First-principles data

Task: estimate the r²SCAN result for Sr2ScAlO5 (Ima2) (remark: signs depend on the cell's orientation).
Answer: ions' part of the Pockels coefficient (r33) -2.00 pm/V, ions' part of the Pockels coefficient (r13) 0.73 pm/V, ions' part of the Pockels coefficient (r42) 0.16 pm/V, ions' part of the Pockels coefficient (r51) 0.14 pm/V and ions' part of the Pockels coefficient (r23) -0.29 pm/V

Task: estimate the r²SCAN and r²SCAN+rVV10 result for Al1 Se6 Y3 (Cmc2_1) (remark: signs depend on the cell's orientation).
Answer: ions' part of the Pockels coefficient (r33) 1.34 pm/V, ions' part of the Pockels coefficient (r23) -0.69 pm/V, ions' part of the Pockels coefficient (r42) -0.32 pm/V, ions' part of the Pockels coefficient (r51) -0.22 pm/V and ions' part of the Pockels coefficient (r13) -0.19 pm/V

Task: estimate the r²SCAN result for ordered RuSe0.5S1.5 (P2_1) (remark: signs depend on the cell's orientation).
Answer: ions' part of the Pockels coefficient (r32) -0.13 pm/V, ions' part of the Pockels coefficient (r12) -0.06 pm/V, ions' part of the Pockels coefficient (r43) 0.00 pm/V, ions' part of the Pockels coefficient (r61) 0.01 pm/V, ions' part of the Pockels coefficient (r52) 0.01 pm/V and ions' part of the Pockels coefficient (r41) 0.00 pm/V

Task: estimate the r²SCAN result for Al4 Ba1 O7 (Pmn2_1) (remark: signs depend on the cell's orientation).
Answer: ions' part of the Pockels coefficient (r33) 2.51 pm/V, ions' part of the Pockels coefficient (r13) 0.74 pm/V, ions' part of the Pockels coefficient (r23) 0.45 pm/V, ions' part of the Pockels coefficient (r51) 0.31 pm/V and ions' part of the Pockels coefficient (r42) -0.24 pm/V